Q: What does HSE06 give for a Sc-for-Zr substitution adjacent to a Cl-for-O substitution (Sc_{Zr}–Cl_{O}) in monoclinic O2Zr (charge +1, spin 1/2, on the O site with 3 Zr at a mean 2.09 Å, about C1 symmetry, nucleus: Zr with 6 O at 2.03 to 2.28 Å and 1 Cl at 2.54 Å, 4.92 Å from the atom with the most spin) (remark: this charge is never the stable one)?
A: The CQ(⁹¹Zr) is -38.5 MHz, the asymmetry parameter of the electric-field-gradient (EFG) tensor is 0.42, the N↑ − N↓ in the atom's Voronoi cell is 0.014 electrons, the s-projected spin magnetization within the atom's PAW sphere is 0.002 electrons, the p-projected spin magnetization within the atom's PAW sphere is 0.002 electrons and the d contribution to the site's PAW-sphere spin magnetisation is 0.005 electrons.

Task: estimate the HSE06 result for a vacancy on the O sublattice adjacent to a F-for-O substitution (V_{O}–F_{O}) in zircon (O4SiZr) (charge 0, spin 1/2, about Cs symmetry, nucleus: Zr with 6 O at 2.11 to 2.27 Å and 1 F at 2.28 Å, 3.07 Å from the atom with the most spin) (remark: not checked against measurements; this charge is never the stable one).
Answer: CQ(⁹¹Zr) -30.7 MHz and asymmetry parameter of the electric-field-gradient (EFG) tensor 0.58

Task: estimate the DD-PBE0 on HSE06 geometries result for a Ti-for-Hf substitution adjacent to a F-for-O substitution (Ti_{Hf}–F_{O}) in ordered Hf0.5Zr0.5O2 [Pc] (polar orthorhombic phase, Hf and Zr in alternate (001) planes, charge +2, spin 1/2, on the O site with 1 Hf and 2 Zr at a mean 2.11 Å, about C1 symmetry, nucleus: Zr with 7 O at 2.02 to 2.36 Å, 2.36 Å from the atom with the most spin) (remark: not checked against measurements).
Answer: CQ(⁹¹Zr) -45.5 MHz